First-principles data

Task: estimate the r2SCAN+rVV10 result for monoclinic (P21/c) Hf0.5Zr0.5O2 with Ca on 6.25% of the cation sites and compensating vacancies on 3.12% of the O sites (clamped to the polar phase's (111) plane at 0% biaxial strain, in its own lowest orientation, one quasi-random Hf15Zr15Ca2O62 cell) (remark: not checked against measurements; the monoclinic phase is strongly distorted).
Answer: calculated bandgap (counting any defect levels) 4.13 eV

Task: estimate the r2SCAN+rVV10//rev-vdW-DF2 result for WI2 (#64) (remark: on a k-mesh that can miss the band edges).
Answer: calculated bandgap 2.28 eV

Q: What does DFT-LDA give for Ba-doped m-HfO2 (P21/c), 3.12 cat% Ba, with 1.56% compensating O vacancies (in-plane lattice fixed to the polar phase's (001) plane at +3% biaxial strain, most stable orientation of this phase, one Hf31BaO63 special quasirandom structure) (remark: not checked against measurements)?
A: The calculated bandgap (counting any defect levels) is 3.90 eV.

Task: estimate the HSE06 on r2SCAN+rVV10 geometries result for polar orthorhombic (Pca21) Hf0.5Zr0.5O2 with Dy on 6.25% of the cation sites and compensating vacancies on 1.56% of the O sites (stress-free, one quasi-random Hf15Zr15Dy2O63 cell, uniform polarization reversal through the tetragonal structure) (remark: 4f levels left out).
Answer: calculated bandgap (at the transition state) 5.28 eV

Q: What does HSE06 on r2SCAN+rVV10 geometries give for polar Pca2₁ ZrO2 containing La on 6.25% of cation sites together with compensating O-site vacancies on 1.56% of O sites (all stresses relaxed to zero, one SQS model Zr30La2O63, homogeneous (not domain-wall) switching with polar and spacer layers swapped)?
A: The calculated bandgap (at the transition state) is 5.08 eV.

Q: What does HSE06 on r2SCAN+rVV10 geometries give for Pca2₁ ZrO2 with 6.25% Ce on the cation sites ((001) film under +1% biaxial strain, one quasirandom Zr30Ce2O64 supercell, lowest of the unconstrained polarization-reversal paths found, 32 f.u. reversed)?
A: The calculated bandgap (at the transition state) is 4.11 eV.

Task: estimate the HSE06 on r2SCAN+rVV10 geometries result for wurtzite Ga0.75Sc0.25N with Lu on 4.17% of the cation sites (stress-free, one quasi-random Ga34Sc12Lu2N48 cell) (remark: this method missed its lab check).
Answer: calculated bandgap (counting any defect levels) 3.64 eV

Task: estimate the HSE06 on r2SCAN+rVV10 geometries result for antipolar orthorhombic Pbca Hf0.5Zr0.5O2 with a silicon cation fraction of 6.25% (in-plane lattice fixed to the polar phase's (001) plane at -2% biaxial strain, most stable orientation of this phase, one Hf15Zr15Si2O64 special quasirandom structure) (remark: not checked against measurements).
Answer: calculated bandgap (counting any defect levels) 5.30 eV

Q: What does HSE06 on r2SCAN+rVV10 geometries give for the 180° domain boundary on (10-10) in wurtzite GaN (zigzag inversion domain boundary of IDB* type, (0001) biaxial strain of -4%) (remark: not checked against measurements; small changes of the gap are unreliable)?
A: The calculated bandgap (of a single domain, on the supercell's k-mesh) is 3.33 eV, the calculated bandgap (with the walls, on the supercell's k-mesh) is 3.44 eV, the valence-band offset relative to a single domain is -0.03 eV and the conduction-band edge shift relative to a single domain is 0.08 eV.

Q: What does DD-PBE0 on r2SCAN+rVV10 geometries give for Sc-doped, O-deficient anatase TiO2 (2 Sc_Ti + 1 V_O in 24 f.u.) (energetically preferred among the configurations studied, mechanically free, space group No. 25 (Pmm2)) (remark: not checked against measurements)?
A: The calculated bandgap is 3.66 eV.

Q: What does HSE06 hybrid DFT give for the P21/c monoclinic phase of Hf0.5Zr0.5O2 with Sn dopants occupying 12.5% of cation sites (σ = 0, single SQS configuration, Hf14Zr14Sn4O64) (remark: not checked against measurements)?
A: The calculated bandgap (counting any defect levels) is 5.20 eV.

Task: estimate the HSE06 on r2SCAN+rVV10 geometries result for HfO2 in the tetragonal P42/nmc structure with Y replacing 6.25% of the cations, charge-balanced by vacancies on 1.56% of the O sites (in-plane lattice fixed to the polar phase's (001) plane at -1% biaxial strain, most stable orientation of this phase, one Hf30Y2O63 special quasirandom structure) (remark: not checked against measurements).
Answer: calculated bandgap (counting any defect levels) 6.03 eV

Q: What does HSE06 on r2SCAN+rVV10 geometries give for wurtzite GaN alloyed with Sc at 41.7% of the cation sites (Ga28Sc20N48 SQS (one configuration), (0001) film strained biaxially by +2%, homogeneous +P to -P or reverse switching through the layered hexagonal structure)?
A: The calculated bandgap (at the transition state) is 2.90 eV.

Q: What does HSE06 on r2SCAN+rVV10 geometries give for HfO2 in space group Pca2₁ (No. 29) ((111) film, εxx = εyy = -1%, lowest unconstrained switching pathway found, 32 f.u. switched)?
A: The calculated bandgap (at the transition state) is 6.23 eV.

Q: What does HSE06 on r2SCAN+rVV10 geometries give for a zb-GaN supercell with Zn substituted at 12.5% of the cation positions and 4.17% of the N positions emptied to compensate (σ = 0, single SQS configuration, Ga42Zn6N46) (remark: this method missed its lab check)?
A: The calculated bandgap (counting any defect levels) is 1.64 eV.

Q: What does HSE06 on r2SCAN+rVV10 geometries give for Hf0.25Zr0.75O2 in the polar orthorhombic phase (space group Pca2_1, No. 29) with uncompensated V_O on 3.12% of O sites (σ = 0, single SQS configuration, Zr24Hf8O62) (remark: not checked against measurements)?
A: The calculated bandgap (counting any defect levels) is 2.20 eV.